{"formula": "Rh5RuSc6", "sg": "#65", "xc": "r²SCAN", "spectral position of the reflectivity minimum [nm]": 420, "R_min at the reflectivity dip [%]": 32}
{"formula": "CuPt2Rh2", "sg": "#12", "xc": "r²SCAN", "theoretical band gap [eV]": 0.00}
{"formula": "Cs2InNaP2", "sg": "#72", "xc": "r²SCAN+rVV10", "theoretical band gap [eV]": 1.63}
{"formula": "La2NiRu", "sg": "#11", "xc": "r²SCAN", "R(450 nm) [%]": 58, "R(550 nm) [%]": 61, "R(633 nm) [%]": 62, "R(650 nm) [%]": 62}
{"formula": "Ni2RuTa", "sg": "#123", "xc": "r²SCAN", "ε″ (interband, 3 eV)": 23, "ε″ (interband, 5 eV)": 11}
{"formula": "AgAuScY", "sg": "#99", "xc": "r²SCAN", "lightness (L*)": 71, "CIELAB a* (+ red, − green)": 6, "colour coordinate b*": 17, "C*_ab": 18}
{"formula": "AlAu4SnZn2", "sg": "#166", "xc": "r²SCAN", "lightness (L*)": 91, "CIELAB a* (+ red, − green)": 2, "colour coordinate b*": 0.00, "C*_ab": 2}
{"formula": "Fe9ScV2", "sg": "#166", "xc": "r²SCAN", "3d-projected local density of states at the Fermi level per eV per scandium atom": 0.19, "3d-projected local density of states at the Fermi level per eV per vanadium atom": 1.12, "3d-projected local density of states at the Fermi level per eV per iron atom": 0.37}